sodium dipotassium citrate (C6H5K2NaO7) (P-1, triclinic) by r2SCAN+rVV10 → electron effective mass 2.30 electron masses
Y5V2O12 (C2/m) by r2SCAN+U → electron effective mass 3.70 electron masses
BiMg2Na2P (P4mm, tetragonal) by r2SCAN meta-GGA → electron effective mass 0.20 electron masses
HfIn3Na3S8 (R-3m, rhombohedral) by r2SCAN meta-GGA → electron effective mass 0.55 electron masses
As3Mg2Sr2 (C2/m, monoclinic) by r2SCAN+rVV10 → electron effective mass 0.57 electron masses
PbScInCl6 (P312) by r2SCAN+rVV10 → electron effective mass 6.30 electron masses
PtSn(NH3)4Cl6 (Cmce) by r2SCAN+rVV10 → electron effective mass 1.00 electron masses
F8Ge2Si (C2/m, monoclinic) by r2SCAN+rVV10 → electron effective mass 1.10 electron masses
CrGeLi4O6 (C2, monoclinic) by r2SCAN+U → electron effective mass 8.00 electron masses
C6H6CdCl2N4 (P2_1/c, monoclinic) by r2SCAN+rVV10 → electron effective mass 28.00 electron masses
C5H4ClNO2 (P2_1/c, monoclinic) by r2SCAN+rVV10 → electron effective mass 5.00 electron masses
KMgPO4·H2O (Pmn2_1, orthorhombic) by r2SCAN meta-GGA → electron effective mass 0.48 electron masses
lanthanum cobalt manganite (La2CoMnO6) (R-3, rhombohedral) by r2SCAN+U → electron effective mass 1.40 electron masses
Cs2PdBr2F2 (Pmm2) by r2SCAN+rVV10 → electron effective mass 1.50 electron masses
ordered Rb0.5Na0.5PbAs (P3m1, trigonal) by r2SCAN+rVV10 → electron effective mass 0.27 electron masses
holmium chromate (HoCrO4) (I4_122, tetragonal) by r2SCAN+U → electron effective mass 4.10 electron masses